At the HSE06 on r2SCAN geometries level, a Ga atom (bonded to 4 O; 3.60 Å from the defect) at interstitial H (charge +1; as a hydroxyl; nearest metals Ga at 2.4 Å, In at 2.6 Å, In at 2.8 Å, Zn at 2.9 Å and Ga at 3.1 Å) in amorphous InGaZnO4 (cooled at 270 K/ps) (remark: such values missed their lab check; a learned potential made the glass) shows a ⁷¹Ga quadrupolar coupling constant C_Q of -14.6 MHz.
At the scalar-relativistic r2SCAN level, a pair of neutral Al and Sr atoms in vacuum (positive sign corresponds to δ+ on Sr, lowest electronic state obtained) shows a dipole at 1.1 Å internuclear separation of 4.78 D, a dipole at 1.2 Å internuclear separation of 5.12 D, a dipole at 1.3 Å internuclear separation of 5.43 D, a dipole at 1.4 Å internuclear separation of 5.82 D, a dipole at 1.5 Å internuclear separation of 6.23 D and a dipole at 1.6 Å internuclear separation of 6.60 D.
According to r2SCAN+rVV10//rev-vdW-DF2, an adlayer of CH3C on Al/Sc-terminated Al3Sc(111) (1.16 nm² cell) (remark: not checked against measurements; the surface itself rearranges) has an integral formation energy per adsorbate at 5.2 nm⁻², CH<sub>4</sub>(g)/H<sub>2</sub>(g) references of 2.13 eV, an integral formation energy per adsorbate at 6.0 nm⁻², CH<sub>4</sub>(g)/H<sub>2</sub>(g) references of 2.14 eV, an integral formation energy per adsorbate at 8.6 nm⁻², CH<sub>4</sub>(g)/H<sub>2</sub>(g) references of 2.35 eV and an integral formation energy per adsorbate at 9.5 nm⁻², CH<sub>4</sub>(g)/H<sub>2</sub>(g) references of 2.39 eV.
At the optB88-vdW//rev-vdW-DF2 level, Si<sub>2</sub>H<sub>6</sub> adsorbed on the Mo(321) surface (remark: the same calculation in rev-vdW-DF2 missed its lab check; some starts fell apart, so it may be short-lived) shows an adsorption energy ΔE<sub>ads</sub> (exothermic negative) of -2.53 eV and a formation energy ΔE<sub>f</sub> with respect to gaseous SiH<sub>4</sub> and H<sub>2</sub> of -2.40 eV.
At the r2SCAN+rVV10 level, an F atom (bonded to N; one of 3 alike) of intact adsorbed NF3 on Ru(0001) slab with an ordered (2×2) overlayer of O adatoms in threefold hcp positions (¼ monolayer) (at a coverage of 0.99/nm²) (remark: at best metastable, as a reacted form is lower) shows a d_F-N of 1.39 angstrom and a height along the surface normal, measured from the adsorbate-free slab's topmost heavy atom of 1.7 angstrom.
At the PBE0-D3(BJ)/SMD//B3LYP-D4 level, the aqueous reaction between HF and the [Si(O)(OH)<sub>2</sub>(OSiH<sub>3</sub>)]⁻ anion yielding SiH<sub>3</sub>(OH) and [Si(O)F(OH)<sub>2</sub>]⁻ (undissociated solutes at 1 mol L⁻¹ in pure water, no explicit solvent molecules) (remark: checked against only a few measurements; the continuum hydrates HF too weakly; continuum solvation is poor at so high a charge) shows a reaction free energy at 25 °C of -41.9 kJ/mol.
At the r²SCAN level, Pd on Ga's site in β-Ga2O3 [C2/m] (in its lowest form at each charge) (remark: not checked against measurements) shows a trap level E<sub>t</sub> − E<sub>v</sub> (0/1+) of 1.76 eV, a pressure derivative of the (+1/0) level position above the valence-band maximum of 19 meV/GPa and a pressure dependence of the (+1/0) level depth below E<sub>C</sub>, d(E<sub>C</sub> − E<sub>T</sub>)/dP of 26 meV/GPa.
At the r2SCAN + T-matrix and Boltzmann transport level, aluminum at the zirconium position in baddeleyite (ZrO<sub>2</sub>) (-1 charge state, excluding phonon scattering by free carriers, isotropic average) (remark: this method missed its lab check on dopants that give free carriers; the defect's scattering is probably a little low; the host's anharmonic force constants fit less well than usual) shows a critical defect concentration for a 10% drop in κ<sub>L</sub> at 300 K of 7.9e+19 per cm³.
At the rev-vdW-DF2 level, Hf on W's site beside a vacancy of Se in free-standing monolayer 2H-WSe2 (remark: a lower bound, as the guest's own compounds aren't counted; not checked against measurements) shows an uncharged-defect formation energy (W-rich, μ_Hf from bulk hcp Hf) of 1.05 eV and an uncharged-defect formation energy (Se-rich, μ_Hf from bulk hcp Hf) of 0.31 eV.
According to r²SCAN, Mo migration by the vacancy mechanism in NiAl [Pm-3m] (on Ni's site, paired with a vacancy of Ni, rich limits set by the pure elements or spontaneous vacancies, ignoring other compounds) (remark: this method missed its lab check; an upper bound; diffusion in real samples may be far faster) has an E<sub>a</sub> for diffusion, equilibrium c<sub>v</sub>, Ni-rich of 3.77 eV and an E<sub>a</sub> for diffusion, equilibrium c<sub>v</sub>, Al-rich of 2.71 eV.
At the r²SCAN level, an O atom (bonded to 2 In and 1 Zn; 2.73 Å from the defect) at an O vacancy holding one H (charge -1; as H on metal; the missing O was bonded to 3 In and 1 Ga; nearest metals Ga at 1.6 Å, In at 2.2 Å, In at 2.4 Å, In at 2.5 Å and Ga at 3.4 Å) in amorphous In-Ga-Zn oxide (In:Ga:Zn = 2:1:2) (remark: not checked against measurements; a learned potential made the glass; the structure isn't a minimum in HSE06; it may ionize in a larger cell; metals trap two of the electrons, and in HSE06 such forms are almost never as stable as charge +1; without the cell's charged background, about 0.2 eV higher per unit of positive charge; with the core hole its sign may differ) shows an initial-state O 1s core-level shift (CLS) from the mean O binding energy in the defect-free film of -0.69 eV and an initial-state ΔBE(O 1s) vs. the same atom without the defect of -0.06 eV.
According to r2SCAN molecular dynamics, a PKA on the O sublattice of Al<sub>2</sub>O<sub>3</sub> (corundum phase, 190 atoms, 0 K, one run, recoil atom 4-fold coordinated by Al, initial kinetic energy 56.3 eV, directed at ≈3° to [10-10] and 39° to the vector toward a coordinating atom, along a line passing 0.2 Å from the O atom 2.9 Å in front) has an E<sub>pot</sub>(t = 312.95 fs) − E<sub>pot</sub>(perfect crystal) of 20.68 eV.
At the r²SCAN level, GaN in the flat-layer P6_3/mmc-type hexagonal structure (planarity imposed), 33.3% of cation sites occupied by Yb (no applied stress, one SQS realization with cell contents Ga<sub>32</sub>Yb<sub>16</sub>N<sub>48</sub>) (remark: the same calculation in HSE06 missed its lab check; 4f levels left out) shows a calculated energy gap (counting any defect levels) of 1.52 eV.
At the transition-state theory on rev-vdW-DF2//r2SCAN+rVV10 level, the reaction SiH3Cl(g) → SiH3* + Cl* (dissociative adsorption) at the two atoms of one dimer (bare Si and bare Si) on otherwise Cl-terminated Si(001)-(2×1) (simulation cell of area 2.36 nm²) (remark: r2SCAN+rVV10 missed its lab check on barriers) shows a log10 of the reaction rate per free site (s⁻¹) from the gas phase at 1 Torr and 600 °C of 4.2, a log10 of the reaction rate per free site (s⁻¹) from the gas phase at 1 Torr and 800 °C of 3.8, a log10 of the reaction rate per free site (s⁻¹) from the gas phase at 1 Torr and 1000 °C of 3.6, a base-10 logarithm of the forward reaction rate constant (s⁻¹) from the adsorbed complex at 400 °C of 10.6, a base-10 logarithm of the forward reaction rate constant (s⁻¹) from the adsorbed complex at 600 °C of 10.9 and a base-10 logarithm of the forward reaction rate constant (s⁻¹) from the adsorbed complex at 800 °C of 11.2.
According to r2SCAN-D4//ωB97X-D3(BJ), the gas-phase dissociation ZrF4(NMe3) → ZrF4 + NMe3 (remark: not checked against measurements) has a bond dissociation energy D_0 of 1.12 eV.
According to CCSD(T)//ωB97X-D3(BJ), the gas-phase EI fragmentation pathway Ta(NH<sub>2</sub>)<sub>2</sub> + e⁻ → [Ta(NH<sub>2</sub>)]⁺ + NH<sub>2</sub> + 2e⁻ (remark: not checked against measurements; a ground state's spin is unsure) has a 0 K thermochemical limit for the reaction of 11.37 eV.
According to PBE0-D3(BJ)//ωB97X-D3(BJ), the gas-phase ion-pair formation e⁻ + ZrCl2(OiPr) → ZrCl(OiPr)⁺ + Cl⁻ + e⁻ (remark: not checked against measurements) has a 0 K thermochemical limit for the reaction of 8.09 eV.
At the r²SCAN level, an In atom (bonded to 5 O; to 6 O without the defect; 3.86 Å from the defect) at an O vacancy (charge 0; the missing O was bonded to 3 In and 1 Ga; nearest metals Ga at 1.6 Å, In at 1.8 Å, In at 2.4 Å, In at 2.7 Å and In at 3.4 Å) in amorphous InGaZnO_x (In/Ga/Zn molar ratio 3/1/1) (remark: not checked against measurements; a learned potential made the glass; with the core hole its sign may differ) shows an initial-state In 1s core-level shift (CLS) from the mean In binding energy in the defect-free film of 0.21 eV and an initial-state ΔBE(In 1s) vs. the same atom without the defect of -0.01 eV.
According to RPBE, CaNiN [P42/mmc] (remark: not checked against measurements) has a ballistic-limit conductance per cross-sectional area, current crossing the (001) plane of 0.0629 ×10¹⁵ S/m², a ballistic-limit conductance per cross-sectional area, current crossing the (100) plane of 0.588 ×10¹⁵ S/m², a ballistic-limit conductance per cross-sectional area, current crossing the (110) plane of 0.713 ×10¹⁵ S/m², a ballistic-limit conductance per cross-sectional area, current crossing the (101) plane of 0.528 ×10¹⁵ S/m², a ballistic-limit conductance per cross-sectional area, current crossing the (111) plane of 0.673 ×10¹⁵ S/m² and a mean ballistic G/A, averaged over all planes of 0.520 ×10¹⁵ S/m².
According to r²SCAN, Al-substituted Pbca Hf<sub>0.5</sub>Zr<sub>0.5</sub>O<sub>2</sub> (antipolar orthorhombic), Al/(all cations) = 6.25%, compensating O vacancy site fraction = 1.56% (lattice-matched to the polar phase's (111) plane under +2% biaxial strain, own minimum-energy orientation, cation disorder from a single Hf<sub>15</sub>Zr<sub>15</sub>Al<sub>2</sub>O<sub>63</sub> SQS) (remark: not checked against measurements) has an energy relative to the polar orthorhombic Pca2_1 film of 14.8 meV per formula unit.
According to r2SCAN+rVV10 on rescaled rev-vdW-DF2 geometries, Cu in place of one Al atom 2.2 Å below the Al/Ir-terminated IrAl(110) surface (remark: the same calculation in rev-vdW-DF2 missed its lab check on pure metals) has a substitutional formation energy E<sub>form</sub> (Cu supplied by solid copper, Al removed to solid aluminum) of 2.43 eV and an impurity segregation energy, E(this site) − E(same site type 4.4 Å deep) of 0.26 eV.
At the r2SCAN+rVV10 level, the reaction SiMe3Cl → SiMe3* + Cl* (SiMe3Cl = chlorotrimethylsilane) on clean Cu(111) (supercell area of 0.88 nm²) (remark: this method missed its lab check on barriers) shows an activation barrier relative to the adsorbed state of 0.96 eV and a transition-state energy relative to the separated reactants of 0.39 eV.
According to PBE0-D3(BJ)//ωB97X-D3(BJ), the process e⁻ + Pt(CO)<sub>3</sub>(NH<sub>3</sub>) → Pt(CO)<sub>3</sub>⁻ + NH<sub>3</sub> (DEA, gas phase) (remark: not checked against measurements) has a 0 K thermochemical limit for the reaction of -1.18 eV.
According to ωB97X-D3(BJ), gaseous ClO2⁺ (singlet, cation of: chlorine dioxide) has an ω<sub>harm</sub> (mode 1 of 3, numbered by increasing wavenumber) of 550 cm-1, an ω<sub>harm</sub> (mode 2 of 3, numbered by increasing wavenumber) of 1219 cm-1 and an ω<sub>harm</sub> (mode 3 of 3, numbered by increasing wavenumber) of 1483 cm-1.
According to HSE06 (relaxed in HSE06), N_O in amorphous In-Ga-Zn-O (In:Ga:Zn = 2:2:1) (site: O, original coordination: 3 In (2.04, 2.06, 2.07 Å), Fermi level: CBM, reference states: ½N<sub>2</sub> and ½O<sub>2</sub>) (remark: a learned potential made the glass; not checked against measurements, and a related check on crystals missed; one site in one model) has a formation energy in charge state +1 of 5.91 eV, a formation energy in charge state 0 of 4.86 eV and a formation energy in charge state -1 of 3.72 eV.
At the r2SCAN+rVV10 level, polar o-Hf<sub>0.5</sub>Zr<sub>0.5</sub>O<sub>2</sub> with 6.25% of the cations replaced by Si ((111) thin film under -2% biaxial strain, one quasirandom Hf<sub>15</sub>Zr<sub>15</sub>Si<sub>2</sub>O<sub>64</sub> supercell) shows an effective coordination number of silicon of 5.2, a mean bond length of silicon atoms of 1.787 angstrom, an effective coordination number of hafnium of 6.3, a mean bond length of hafnium atoms of 2.101 angstrom, an effective coordination number of zirconium of 6.5 and a mean bond length of zirconium atoms of 2.123 angstrom.
According to r2SCAN+rVV10, the etch step *CoCl2 + *Cl → CoCl3(g) (the Co is an adatom, and takes Cl from the terrace) on Co(0001) + 7.1 Cl nm⁻² (terrace) (cell area 0.84 nm²) (remark: not checked against measurements) has a surface reaction energy before product desorption of -0.17 eV and a reaction energy, final state the adsorbed product in its most stable form found of -0.49 eV.
At the CCSD(T)//ωB97X-D3(BJ) level, the reaction ZrBr<sub>3</sub>(g) → ZrBr<sub>2</sub>(g) + Br(g) (remark: not checked against measurements) shows a bond dissociation energy D_0 of 4.57 eV.
According to DD-r2SCAN, substitutional nitrogen in diamond (C) (lowest-energy structure taken separately for each charge) has a ΔV<sub>rel</sub> (q = +1, E<sub>F</sub> = E<sub>V</sub>) of -0.3 Å3, a defect relaxation volume in charge state +1 at E<sub>F</sub> = E<sub>CBM</sub> of 0.6 Å3, a sensitivity of the defect formation energy to biaxial tensile strain in the (001) plane, charge state +1, electron chemical potential at the VBM of 15 meV/% and a formation energy strain slope, uniaxial tension ∥ [110], q = +1, E<sub>F</sub> − E<sub>VBM</sub> = 0 of 8 meV/%.
According to r2SCAN-D4//ωB97X-D3(BJ), the gas-phase dissociative ionization e⁻ + Hf(NMe2)3(OEt) → Hf(NMe2)2(OEt) + NMe2⁺ + 2 e⁻ (remark: not checked against measurements; a ground state's spin is unsure; the ion is taken intact, though it has a lower isomer) has a 0 K thermochemical limit for the reaction of 12.43 eV.
At the TASK level, tetragonal WSi<sub>2</sub> [I4/mmm, No. 139] (remark: not checked against measurements) shows an A<sub>FS</sub> (sum of spin-up and spin-down) of 5.62 Å⁻², a v<sub>F</sub> (Fermi-surface average) of 8.35 ×10⁵ m/s and a density of states at the Fermi level of 0.0565 states/(eV atom).
According to rev-vdW-DF2, the band of the Si-O stretch of O bonded to Hf and Si (mixed with the motion of the slab's own bonds; one mode per cell) at the reacting site before the step O-H* + O-HfCl3* → (O)2HfCl2* + HCl (earlier: HfCl4 binds at O-H and loses Cl as HCl) on amorphous SiO2 with 4.1 OH per nm² (1.5 nm² cell) (remark: such values missed their lab check in r2SCAN+rVV10; one small patch, and a learned potential made the glass) has a vibrational frequency in the harmonic approximation of 1049 cm-1.